DFT results

With DFT (r2SCAN), we obtain for an O atom (bonded to 3 Ga; 3.63 Å from the defect) at an O vacancy holding one H (charge +1; as H on metal; the missing O was bonded to 2 Ga; nearest metals Ga at 1.8 Å, Ga at 2.4 Å, Zn at 2.7 Å, Ga at 2.9 Å and Zn at 3.0 Å) in amorphous indium gallium zinc oxide with an atomic ratio of In:Ga:Zn = 1:4:1 (remark: not checked against measurements; a learned potential made the glass; without the cell's charged background, about 0.2 eV higher per unit of positive charge; with the core hole its sign may differ) an O 1s XPS binding energy shift (initial-state approximation) referenced to the mean of all O sites in the defect-free film of 0.04 eV and an initial-state oxygen 1s core-electron binding energy minus that of the same atom without the defect of 0.03 eV. Calculations on an O atom (neighbours Ga at 1.82 Å (which has 4 O), Zn at 2.01 Å (3 O), Zn at 2.07 Å (4 O), Ga at 2.10 Å (5 O); 2.61 Å from the defect) at an O vacancy with one H 2.2 Å away (charge -1; as H on metal; the missing O was bonded to 1 Ga and 3 Zn; the metals nearest to the vacant site are Zn at 1.5 Å, Zn at 1.9 Å, Zn at 2.1 Å, Ga at 2.3 Å and Ga at 3.4 Å) in amorphous ternary oxide containing gallium and zinc in a mole ratio of 1 to 1 with DFT (r2SCAN) (remark: not checked against measurements; a learned potential made the glass; the structure isn't a minimum in HSE06; metals trap two of the electrons; without the cell's charged background, about 0.2 eV higher per unit of positive charge; with the core hole its sign may differ) yield an O 1s XPS binding energy shift (initial-state approximation) referenced to the mean of all O sites in the defect-free film of -0.46 eV and an initial-state oxygen 1s core-electron binding energy minus that of the same atom without the defect of -0.68 eV. Calculations on an O atom (bonded to 2 In and 2 Ga; 3.99 Å from the defect) at interstitial H (charge -1; as a hydroxyl; nearest metals In at 2.4 Å, Ga at 2.6 Å, In at 2.6 Å, In at 2.7 Å and In at 2.8 Å) in amorphous ternary oxide containing indium and gallium in a mole ratio of 3 to 1 with DFT (r2SCAN) (remark: not checked against measurements; a learned potential made the glass; it may ionize in a larger cell; metals trap two of the electrons, and in HSE06 such forms are almost never as stable as charge +1; without the cell's charged background, about 0.2 eV higher per unit of positive charge; with the core hole its sign may differ) yield an O 1s XPS binding energy shift (initial-state approximation) referenced to the mean of all O sites in the defect-free film of -0.20 eV and an initial-state oxygen 1s core-electron binding energy minus that of the same atom without the defect of -0.03 eV. With DFT (r2SCAN), we obtain for an O atom (bonded to 1 Ga and 3 Zn; 3.64 Å from the defect) at interstitial H (charge +1; as a hydroxyl; nearest metals Ga at 2.5 Å, Zn at 2.6 Å, Zn at 2.9 Å, Zn at 2.9 Å and Zn at 3.0 Å) in amorphous ternary oxide containing gallium and zinc in a mole ratio of 1 to 5 (remark: not checked against measurements; a learned potential made the glass; without the cell's charged background, about 0.2 eV higher per unit of positive charge; with the core hole its sign may differ) an O 1s XPS binding energy shift (initial-state approximation) referenced to the mean of all O sites in the defect-free film of 0.56 eV and an initial-state oxygen 1s core-electron binding energy minus that of the same atom without the defect of 0.34 eV. With DFT (r2SCAN), we obtain for an O atom (bonded to 3 Ga; 3.68 Å from the defect) at interstitial H (charge +1; as a hydroxyl; nearest metals Ga at 2.4 Å, Ga at 2.4 Å, Ga at 2.8 Å, Ga at 3.0 Å and Ga at 3.3 Å) in amorphous Ga2O3 (remark: not checked against measurements; a learned potential made the glass; without the cell's charged background, about 0.2 eV higher per unit of positive charge; with the core hole its sign may differ) an O 1s XPS binding energy shift (initial-state approximation) referenced to the mean of all O sites in the defect-free film of 0.18 eV and an initial-state oxygen 1s core-electron binding energy minus that of the same atom without the defect of 0.19 eV. Calculations on an O atom (bonded to 2 In and 1 Ga; 2.68 Å from the defect) at interstitial H (charge +1; as a hydroxyl; nearest metals Ga at 2.4 Å, Ga at 2.7 Å, Ga at 2.7 Å, Ga at 3.4 Å and In at 3.5 Å) in amorphous indium gallium zinc oxide with an atomic ratio of In:Ga:Zn = 2:3:1 with DFT (r2SCAN) (remark: not checked against measurements; a learned potential made the glass; without the cell's charged background, about 0.2 eV higher per unit of positive charge; with the core hole its sign may differ) yield an O 1s XPS binding energy shift (initial-state approximation) referenced to the mean of all O sites in the defect-free film of -0.32 eV and an initial-state oxygen 1s core-electron binding energy minus that of the same atom without the defect of 0.12 eV. Calculations on an O atom (bonded to 1 In, 1 Ga and 1 Zn; to 2 In, 1 Ga and 1 Zn without the defect; 3.07 Å from the defect) at an O vacancy with one H 2.7 Å away (charge -1; as H on metal; the missing O was bonded to 2 In and 1 Ga; the metals nearest to the vacant site are In at 1.5 Å, Ga at 1.7 Å, In at 2.9 Å, Zn at 3.2 Å and In at 3.3 Å) in amorphous indium gallium zinc oxide with an atomic ratio of In:Ga:Zn = 3:1:1 with DFT (r2SCAN) (remark: not checked against measurements; a learned potential made the glass; metals trap two of the electrons, and in HSE06 such forms are almost never as stable as charge +1; includes a lasting rearrangement of the glass; without the cell's charged background, about 0.2 eV higher per unit of positive charge; with the core hole its sign may differ) yield an O 1s XPS binding energy shift (initial-state approximation) referenced to the mean of all O sites in the defect-free film of -0.19 eV and an initial-state oxygen 1s core-electron binding energy minus that of the same atom without the defect of -0.70 eV. With DFT (r2SCAN), we obtain for an O atom (bonded to 1 Ga and 2 Zn; 3.44 Å from the defect) at interstitial H (charge -1; as a hydroxyl; nearest metals Zn at 2.4 Å, Zn at 2.4 Å, In at 2.6 Å, In at 2.7 Å and Ga at 3.1 Å) in amorphous indium gallium zinc oxide with an atomic ratio of In:Ga:Zn = 5:1:6 (remark: not checked against measurements; a learned potential made the glass; it may ionize in a larger cell; metals trap two of the electrons, and in HSE06 such forms are almost never as stable as charge +1; without the cell's charged background, about 0.2 eV higher per unit of positive charge; with the core hole its sign may differ) an O 1s XPS binding energy shift (initial-state approximation) referenced to the mean of all O sites in the defect-free film of -0.21 eV and an initial-state oxygen 1s core-electron binding energy minus that of the same atom without the defect of -0.06 eV. With DFT (r2SCAN), we obtain for an O vacancy (charge +2) in InGaZnO₄ (amorphous, quench rate = 270 K/ps) (remark: not checked against measurements; a learned potential made the glass; without the cell's charged background, about 0.2 eV higher per unit of positive charge; with the core hole its sign may differ; some sites aren't minima in HSE06; some sites include a lasting rearrangement of the glass) a site-averaged initial-state chemical shift of the O 1s binding energy (mean for neighbouring O atoms up to 4 Å from the defect, relative to their own defect-free values, 34 defect sites) of 0.19 eV, an initial-state O 1s core-level shift (CLS) in binding energy, averaged over O within a 4 Å radius of the defect versus the same atoms in the pristine host, lowest among 34 defect sites of -0.13 eV and a highest of 34 per-site averages of the initial-state O 1s XPS binding energy shift for oxygen within 4 Å of the defect, with respect to the same atoms in its absence of 0.49 eV. Calculations on an O atom (bonded to 2 In and 1 Zn; to 2 In and 2 Zn without the defect; 2.64 Å from the defect) at interstitial H (charge -1; as H on metal; nearest metals Zn at 1.7 Å, In at 2.0 Å, Zn at 2.7 Å, In at 2.8 Å and Zn at 2.9 Å) in amorphous ternary oxide containing indium and zinc in a mole ratio of 1 to 2 with DFT (r2SCAN) (remark: not checked against measurements; a learned potential made the glass; usually not the lowest form at this charge; includes a lasting rearrangement of the glass; without the cell's charged background, about 0.2 eV higher per unit of positive charge; with the core hole its sign may differ) yield an O 1s XPS binding energy shift (initial-state approximation) referenced to the mean of all O sites in the defect-free film of -0.25 eV and an initial-state oxygen 1s core-electron binding energy minus that of the same atom without the defect of -0.32 eV. With DFT (r2SCAN), we obtain for an O atom (bonded to 2 In and 1 Zn; to 3 In and 1 Zn without the defect; 3.04 Å from the defect) at an O vacancy holding one H (charge -1; as H on metal; the missing O was bonded to 3 In; nearest metals In at 2.1 Å, In at 2.2 Å, In at 2.3 Å, Zn at 3.1 Å and Zn at 3.2 Å) in amorphous ternary oxide containing indium and zinc in a mole ratio of 1 to 1 (remark: not checked against measurements; a learned potential made the glass; it may ionize in a larger cell; metals trap two of the electrons, and in HSE06 such forms are almost never as stable as charge +1; without the cell's charged background, about 0.2 eV higher per unit of positive charge; with the core hole its sign may differ) an O 1s XPS binding energy shift (initial-state approximation) referenced to the mean of all O sites in the defect-free film of -0.01 eV and an initial-state oxygen 1s core-electron binding energy minus that of the same atom without the defect of -0.08 eV. Calculations on an O atom (bonded to 1 In and 2 Zn; to 2 In and 2 Zn without the defect; 2.91 Å from the defect) at an O vacancy (charge +2; the missing O was bonded to 3 In; nearest metals In at 2.0 Å, In at 2.3 Å, Zn at 3.3 Å, In at 3.3 Å and In at 3.6 Å) in amorphous ternary oxide containing indium and zinc in a mole ratio of 2 to 1 with DFT (r2SCAN) (remark: not checked against measurements; a learned potential made the glass; the structure isn't a minimum in HSE06; includes a lasting rearrangement of the glass; without the cell's charged background, about 0.2 eV higher per unit of positive charge; with the core hole its sign may differ) yield an O 1s XPS binding energy shift (initial-state approximation) referenced to the mean of all O sites in the defect-free film of -0.12 eV and an initial-state oxygen 1s core-electron binding energy minus that of the same atom without the defect of -0.24 eV. Calculations on an O atom (bonded to 3 In; 3.52 Å from the defect) at an O vacancy (charge 0; the missing O was bonded to 3 In and 1 Ga; nearest metals Ga at 1.7 Å, In at 1.9 Å, In at 2.4 Å, In at 2.9 Å and In at 3.5 Å) in amorphous indium gallium zinc oxide with an atomic ratio of In:Ga:Zn = 10:1:1 with DFT (r2SCAN) (remark: not checked against measurements; a learned potential made the glass; with the core hole its sign may differ) yield an O 1s XPS binding energy shift (initial-state approximation) referenced to the mean of all O sites in the defect-free film of -1.06 eV and an initial-state oxygen 1s core-electron binding energy minus that of the same atom without the defect of -0.08 eV. With DFT (r2SCAN), we obtain for an O atom (neighbours In at 2.12 Å (which has 5 O), In at 2.19 Å (4 O), In at 2.33 Å (5 O), Zn at 2.37 Å (4 O); 2.43 Å from the defect) at an O vacancy (charge +2; the missing O was bonded to 3 In; nearest metals In at 2.3 Å, In at 2.5 Å, In at 2.8 Å, In at 3.2 Å and In at 3.2 Å) in amorphous In-Zn oxide (In:Zn = 5:1) (remark: not checked against measurements; a learned potential made the glass; without the cell's charged background, about 0.2 eV higher per unit of positive charge; with the core hole its sign may differ) an O 1s XPS binding energy shift (initial-state approximation) referenced to the mean of all O sites in the defect-free film of 1.40 eV and an initial-state oxygen 1s core-electron binding energy minus that of the same atom without the defect of 0.58 eV. Calculations on an O atom (bonded to 1 In and 2 Ga; 2.43 Å from the defect) at an O vacancy holding one H (charge +1; as H on metal; the missing O was bonded to 2 In and 2 Ga; nearest metals Ga at 1.9 Å, In at 2.1 Å, In at 2.3 Å, Ga at 2.5 Å and Ga at 3.7 Å) in amorphous ternary oxide containing indium and gallium in a mole ratio of 1 to 2 with DFT (r2SCAN) (remark: not checked against measurements; a learned potential made the glass; the structure isn't a minimum in HSE06; without the cell's charged background, about 0.2 eV higher per unit of positive charge; with the core hole its sign may differ) yield an O 1s XPS binding energy shift (initial-state approximation) referenced to the mean of all O sites in the defect-free film of 0.44 eV and an initial-state oxygen 1s core-electron binding energy minus that of the same atom without the defect of 0.47 eV. With DFT (r2SCAN), we obtain for an O atom (bonded to 3 Ga; 2.66 Å from the defect) at an O vacancy holding one H (charge +1; as H on metal; the missing O was bonded to 2 Ga and 1 Zn; nearest metals Ga at 2.1 Å, Zn at 2.4 Å, Ga at 2.5 Å, Ga at 2.6 Å and Zn at 3.2 Å) in amorphous ternary oxide containing gallium and zinc in a mole ratio of 2 to 1 (remark: not checked against measurements; a learned potential made the glass; without the cell's charged background, about 0.2 eV higher per unit of positive charge; with the core hole its sign may differ) an O 1s XPS binding energy shift (initial-state approximation) referenced to the mean of all O sites in the defect-free film of 0.94 eV and an initial-state oxygen 1s core-electron binding energy minus that of the same atom without the defect of 0.48 eV.